Simulation summary

Formula  Space group  Functional  Density [g/cm³]
La$_2$RhPt$_4$Sn$_3$  P$\bar{4}$m2  r2SCAN meta-GGA  11.7